ZB indium phosphide, phosphorus on the indium site paired with substitutional beryllium on the indium site, in its lowest form at each charge / DD-r²SCAN / relaxation volume of the defect with charge -1, electron chemical potential at the VBM -32.5 Å^3 / relaxation volume in charge state -1 with the Fermi level at the conduction band minimum -46.6 Å^3 / lower bound over defect orientations of the formation energy change per unit tensile biaxial strain in the (001) plane, charge -1, Fermi level at VBM 94 meV/% / largest (most positive) strain derivative of the formation energy among defect orientations, (001) biaxial tension, charge state -1, Fermi level at the valence band maximum 150 meV/% / rate of change of the formation energy with uniaxial-stress tensile strain along [110], q = -1, Fermi energy at the valence band edge, lowest value over orientations -26 meV/% / upper limit over orientations of the formation energy vs. tensile strain slope, uniaxial stress along [110], charge -1, Fermi energy at the valence band edge 123 meV/%
non-crystalline In-Ga oxide of metal composition In:Ga = 1:5, O atom (bonded to 2 In and 1 Ga; 2.92 Å from the defect) at an O vacancy (charge 0; the missing O was bonded to 2 In and 2 Ga; nearest metals Ga at 1.0 Å, Ga at 2.2 Å, In at 2.2 Å, In at 2.8 Å and Ga at 3.2 Å) / DFT (r2SCAN) (remark: such values missed their lab check; a learned potential made the glass) / C_Q(¹⁷O) 4.01 MHz / asymmetry parameter of the nuclear quadrupole interaction 0.41
shorted FeCAP made of (001)-oriented Pca21 Hf0.5Zr0.5O2 and (111)-oriented, nitrogen-terminated TiN electrodes, 8 cation planes thick, ordered alloy, rock-salt TiN strained to fit the film, abrupt single-domain model, polarization counted from cubic fluorite, with 1/2 H added for each outermost cation at its top interface, polarized away from the top interface / LDA on r²SCAN+rVV10 geometries (remark: the same calculation in HSE06 missed its lab check; an electrode reconstructed) / φBn at the interface where P points from the electrode into the film 1.73 eV / electron Schottky barrier height with polarization pointing toward the interface 3.89 eV / EF − EV at the interface that the polarisation points away from 2.32 eV / Schottky barrier for holes ΦBp (P toward the contact) 0.16 eV
thermal ALD, film: NiSi2, starting surface: NiSi2(111), Si-terminated, pulse sequence: Ni(CH2CHCH2)2, SiH3N(CH3)2, doses: 10 Pa for 2 s then 100 Pa for 10 s, with 5 s purges / a mean-field microkinetic model on optB88-vdW//rev-vdW-DF2 (worse than guessing on published processes) (remark: this model missed its lab check; growth from the precursor alone may be false; the model has no sink for the precursor's carbon, so any that stays limits growth; saturation is unsure, as dense layers rebuild the surface) / minimum temperature of the ALD window, scanned from 50 to 400 °C 150 °C
fluorine substituting for oxygen in amorphous Ga2O3 / hybrid DFT (HSE06) (remark: a learned potential made the glass; not checked against measurements) / standard deviation over sites of the Fermi level, counted upwards from the conduction band minimum, at which the ion takes two electrons and parts into a neutral O vacancy and a distant ion (charge +1) 0.22 eV
amorphous In-Ga-Zn oxide (In:Ga:Zn = 1:2:1), O atom (bonded to 1 In, 1 Ga and 2 Zn at 1.92 to 2.19 Å), defect-free, quenched sample 5 / DFT (r2SCAN) (remark: such values missed their lab check; a learned potential made the glass) / C_Q(¹⁷O) 1.35 MHz / asymmetry parameter of the nuclear quadrupole interaction 0.55
Si-Ge bond breaking by HF2⁻(aq) in SiGe modeled as a Si(SiH3)2(OH)-GeH3 cluster, 3 further explicit waters, etchant at 1 mol/L, associative path / LC-ωPBE-D3(BJ)/SMD//B3LYP-D4 (remark: this method missed its lab check; no saddle was found, so a constrained structure stands in for it; in ωB97M-V/SMD it lies below a neighboring minimum, so is no barrier from that side) / free energy of the second transition state (Si–Ge bond breaking) relative to the isolated reactants at 25 °C 54.1 kJ/mol
ZrF4(-111) in the β phase, ligand transfer F* + TiCl4 → Cl* + TiFCl3, which hands Cl to a top Zr atom (originally bonded to 6 F), 1.80 nm² cell / transition-state theory on rev-vdW-DF2//r²SCAN+rVV10 (remark: r2SCAN+rVV10 missed its lab check on barriers; a higher saddle may lie on the way; the products lie above the transition state) / log10 r (r in s⁻¹ per free site) from the gas phase at 1 Torr, 150 °C 0.5 / log10 r (r in s⁻¹ per free site) from the gas phase at 1 Torr, 250 °C 0.6 / log10 r (r in s⁻¹ per free site) from the gas phase at 1 Torr, 350 °C 0.6 / log10 of the unimolecular rate constant in s⁻¹ at 150 °C, adsorbed state to transition state 8.7 / log10 of the unimolecular rate constant in s⁻¹ at 250 °C, adsorbed state to transition state 9.3 / log10 of the unimolecular rate constant in s⁻¹ at 350 °C, adsorbed state to transition state 9.8
amorphous indium gallium zinc oxide with an atomic ratio of In:Ga:Zn = 3:1:2, O atom (bonded to 1 In, 1 Ga and 1 Zn; 2.69 Å from the defect) at an O vacancy holding one H (charge -1; as H on metal; the missing O was bonded to 3 In and 1 Ga; nearest metals In at 2.0 Å, Ga at 2.1 Å, In at 2.2 Å, In at 2.2 Å and Zn at 3.3 Å) / LAK on r²SCAN geometries (remark: such values missed their lab check; a learned potential made the glass; it may ionize in a larger cell; metals trap two of the electrons, and in HSE06 such forms are almost never as stable as charge +1) / C_Q(¹⁷O) 3.72 MHz
amorphous indium gallium zinc oxide with an atomic ratio of In:Ga:Zn = 1:4:1, In atom (bonded to 5 O at 2.11 to 2.23 Å), defect-free, quenched sample 4 / DFT (r2SCAN) (remark: such values missed their lab check, which had only other elements; a learned potential made the glass) / indium-115 quadrupolar coupling C_Q -149 MHz / asymmetry parameter of the nuclear quadrupole interaction 0.78
otherwise clean GaAs(111)A (2×2), reaction PH3(g) + CH3* → PH2* + CH4(g) (exchange with a surface group; the molecule's H atom bonds to the surface group's C atom, and the rest of the molecule stays on the surface) at a surface Ga atom, a neighbouring As bears H, 1.66 nm² cell / RPBE//r²SCAN+rVV10 (remark: not checked against measurements) / activation energy from the adsorbed state 1.18 eV / ΔE‡ measured from the infinitely separated reactants 1.07 eV / reverse barrier from the adsorbed products 1.69 eV
corundum (alumina), substitutional nickel on the aluminum site, charge -1, spin 1, about C3 symmetry, nucleus: Al with 6 O at 1.89 to 1.94 Å, 2.62 Å from the atom with the most spin / PBEsol on HSE06 geometries / quadrupole coupling constant CQ(²⁷Al) 1.31 MHz / ∫(ρ↑ − ρ↓) dV over the atom's Voronoi cell -0.002 electrons
a-InGaZnO4 (cooling rate 3 K/ps), O atom (bonded to 3 In and 1 Zn at 2.06 to 2.55 Å), defect-free, quenched sample 6 / DFT (r2SCAN) (remark: such values missed their lab check; a learned potential made the glass) / C_Q(¹⁷O) 1.75 MHz / asymmetry parameter of the nuclear quadrupole interaction 0.38
gas-phase reaction HfCpCl3 + Si(NH2)(OSiH3)3 → Hf(NHSi(OSiH3)3)CpCl2 + HCl, second reactant: a molecular model of an amino group on oxide; surface modeled: silicon oxynitride / PW6B95-D3(BJ)//ωB97X-D3(BJ) (remark: not checked against measurements; the new group bends back onto the metal, which a surface may not allow) / enthalpy change from reactants to products at 298 K 38.5 kJ/mol
non-crystalline In-Ga oxide of metal composition In:Ga = 1:1, In atom (with a share of the trapped electrons; neighbours O at 2.06, 2.15 and 2.15 Å; nearest metal Ga at 2.57 Å; 1.32 Å from the defect) at an O vacancy (charge 0; the missing O was bonded to 1 In and 2 Ga; nearest metals In at 1.3 Å, Ga at 1.6 Å, In at 3.5 Å, Ga at 3.5 Å and Ga at 3.5 Å) / r²SCAN ΔSCF (remark: not checked against measurements; a learned potential made the glass; includes a lasting rearrangement of the glass) / In 3d BE shift vs. mean In BE of the defect-free film -0.07 eV
wurtzite zinc oxide, substitutional magnesium on the zinc site paired with substitutional copper on the zinc site, charge 0, spin 1/2, about C1 symmetry, nucleus: O with 3 Zn at 1.96 Å and 1 Cu at 2.04 Å, 2.04 Å from the atom with the most spin / r²SCAN on HSE06 geometries (remark: in a test radical the isotropic part was over 25% off the all-electron value) / isotropic part of the ¹⁷O hyperfine tensor -3.78 MHz / ¹⁷O anisotropic HFCC A_aniso (A∥ = A_iso + 2A_aniso) -4.57 MHz
S_O near the interface of monolayer WS2 capped with amorphous HfO2, 1.3 Å into the amorphous HfO2 from interface 1, at a site bonded to 3 Hf, Fermi level at the VBM of monolayer WS2, against orthorhombic S8 and O2 molecules / HSE06+D3(BJ) (remark: one site in one model; not checked against measurements) / formation energy for a defect charge of +1 2.21 eV / formation energy for a defect charge of 0 2.44 eV
YAl3N4 (Cm), Au on Y's site, an ordered alloy / DD-RSH-CAM (remark: spin-orbit coupling matters here, and is left out; less sure for a partly filled d or f shell) / (2+/0) charge transition level above the VBM 1.54 eV / (2+/0) charge transition level below the CBM 2.72 eV / (0/1-) charge transition level above the VBM 2.06 eV / (0/1-) charge transition level below the CBM 2.20 eV / (1-/2-) charge transition level above the VBM 2.81 eV / (1-/2-) charge transition level below the CBM 1.45 eV
amorphous In-Ga-Zn oxide (In:Ga:Zn = 1:3:2), In atom (bonded to 5 O; 3.86 Å from the defect) at an O vacancy holding one H (charge -1; as H on metal; the missing O was bonded to 2 Ga and 1 Zn; nearest metals Ga at 1.6 Å, Zn at 1.7 Å, Ga at 1.9 Å, Ga at 2.9 Å and Zn at 3.4 Å) / HSE06 on r²SCAN geometries (remark: such values missed their lab check, which had only other elements; a learned potential made the glass; it may ionize in a larger cell; metals trap two of the electrons, and in HSE06 such forms are almost never as stable as charge +1) / indium-115 quadrupolar coupling C_Q 285 MHz
amorphous In-Ga oxide (In:Ga = 1:2), O atom (bonded to 2 In and 2 Ga at 1.85 to 2.40 Å), defect-free, quenched sample 8 / DFT (r2SCAN) (remark: such values missed their lab check; a learned potential made the glass; the sign means little, as η is near 1) / C_Q(¹⁷O) -4.18 MHz / asymmetry parameter of the nuclear quadrupole interaction 0.99
sinoite (disilicon dinitride oxide), substitutional fluorine on the oxygen site paired with substitutional fluorine on the oxygen site, in its lowest form at each charge / DD-r²SCAN (remark: the pair may not be bound; its two charges lie on unlike sites or axes; not checked against measurements) / (0/2-) charge transition level above the VBM 5.45 eV / pressure coefficient of ε(0/-2) − EV -10 meV/GPa / linear pressure coefficient of E_CBM − ε(0/-2) 73 meV/GPa
non-crystalline In-Ga oxide of metal composition In:Ga = 2:1, O atom (bonded to 2 In and 1 Ga; 2.79 Å from the defect) at interstitial H (charge -1; as a hydroxyl; nearest metals Ga at 2.3 Å, Ga at 2.4 Å, In at 2.6 Å, In at 2.8 Å and Ga at 3.0 Å) / DFT (r2SCAN) (remark: not checked against measurements; a learned potential made the glass; it may ionize in a larger cell; metals trap two of the electrons, and in HSE06 such forms are almost never as stable as charge +1; includes a lasting rearrangement of the glass; without the cell's charged background, about 0.2 eV higher per unit of positive charge; with the core hole its sign may differ) / O 1s binding energy shift without final-state effects, relative to the O average in the defect-free film -0.81 eV / initial-state oxygen 1s core-electron binding energy minus that of the same atom without the defect -0.34 eV
La substituting for Ta in amorphous Ru37Ta37N26, mean over sites / DFT (r2SCAN) (remark: a learned potential made the glass) / Bader partial charge of lanthanum 1.51 e / Bader atomic volume of La 19.1 Å^3 / magnetic moment per La atom 0 μB / distance from La to its nearest neighbor 2.39 angstrom
bond-breaking step that turns adsorbed CH3CH(CH3)O into adsorbed CH3CH(CH2)O plus hydrogen adatom on Si/Ti-terminated Ti5Si3(0001) / harmonic transition-state theory on RPBE//rev-vdW-DF2 (remark: the program warned about an electronic state; further bonds break past the saddle) / lg(k_fwd/s⁻¹) at 200 °C 1.7 / lg(k_fwd/s⁻¹) at 300 °C 3.5 / lg(k_fwd/s⁻¹) at 400 °C 4.8 / log10 of the backward rate constant in site⁻¹ s⁻¹ at 300 °C and unit coverages 0.3
alpha-cristobalite SiO2 (101) surface, single silanol coverage 4.9 /nm², reaction O-SbCl2* + Sb(SiMe3)3 → O-SbCl(Sb(SiMe3)2)* + SiMe3Cl (ligand swap with a co-reactant; following O-H* + SbCl3 → O-SbCl2* + HCl; the grafted Sb is bonded to one O of the surface), 1.63 nm² cell / transition-state theory on r²SCAN+rVV10 (remark: not checked against measurements) / log10 of the rate coefficient in s⁻¹ for crossing the barrier out of the adsorbed state at 100 °C 0.2 / log10 of the rate coefficient in s⁻¹ for crossing the barrier out of the adsorbed state at 200 °C 2.8 / log10 of the rate coefficient in s⁻¹ for crossing the barrier out of the adsorbed state at 300 °C 4.5 / log10 of the rate coefficient in s⁻¹ for crossing the barrier out of the adsorbed state at 400 °C 5.7
the aqueous oxidation of the Si-H bond of SiH(SiH3)F-H (a cluster model of silicon) by peracetic acid, 3 further explicit waters, etchant at 1 mol/L, multistep oxidation / ωB97M-V/C-PCM//B3LYP-D4 (remark: this method missed its lab check) / ΔG of the reactant complex vs. separated reactants (25 °C) 24.2 kJ/mol / free energy of TS1 (Si–O formation with H transfer) relative to the isolated reactants at 25 °C 45.1 kJ/mol / free energy of the adduct intermediate relative to the isolated reactants at 25 °C 49.8 kJ/mol / relative Gibbs energy of TS2 at 25 °C (forming H-O, breaking Si-H and O-O, transferring H, separated reactants = 0) 95.1 kJ/mol / ΔGPC relative to isolated reactants (T = 25 °C) -422.5 kJ/mol
tetragonal rutile tin dioxide, substitutional nitrogen on the oxygen site, charge -1 / r²SCAN + T-matrix (remark: not checked against measurements; the defect's scattering is probably a little low; a charged defect's resonance can depend on the cell's size) / frequency of the lowest phonon-scattering resonance, sharp or broad, determined from scattering phase shifts 6.7 THz
non-crystalline In-Zn oxide of metal composition In:Zn = 1:3, O atom (bonded to 2 In and 1 Zn; 2.64 Å from the defect) at an O vacancy holding two H (charge 0; as two H on metals; the missing O was bonded to 3 In and 1 Zn; nearest metals In at 1.7 Å, Zn at 2.3 Å, In at 2.4 Å, In at 2.7 Å and In at 3.6 Å) / LAK on r²SCAN geometries (remark: such values missed their lab check; a learned potential made the glass) / C_Q(¹⁷O) -2.84 MHz
periclase (magnesium oxide), substitutional arsenic on the magnesium site, neutral, 1 unpaired electron / HSE06 (partly with r²SCAN force constants) + T-matrix and Boltzmann transport (remark: the same calculation in r2SCAN missed its lab check; leaves out scattering by the defect's spin or reorientation) / critical defect concentration for a 10% drop in κL at 300 K 1.9e+19 per cm³ / critical defect concentration for a 50% drop in κL at 300 K 2.7e+20 per cm³
gas-phase dissociative ionization e⁻ + BMe2(tBu) → BMe2 + tBu⁺ + 2 e⁻ / B2GP-PLYP-D3(BJ)//ωB97X-D3(BJ) (remark: not checked against measurements) / thermochemical threshold at 0 K 10.60 eV
Rh on Ti's site in amorphous TiN, mean over sites / PBEsol on r²SCAN geometries (remark: not checked against measurements; a learned potential made the glass; only 2 sites gave a value; sites were chosen for an easy hop of the host's atom) / binding energy of the solute–V_Ti pair at neighbouring sites (positive = bound) -0.31 eV / vacancy-hop activation energy relative to Ti self-diffusion (migration barrier difference minus binding energy) -0.74 eV
rock-salt lead sulfide, substitutional antimony on the sulfur site, with the pure elements as reservoirs / rev-vdW-DF2 with HSE06 band edges (remark: not checked against measurements) / formation energy for EF in the middle of the band gap 1.92 eV / equilibrium charge state for a mid-gap Fermi level -1 e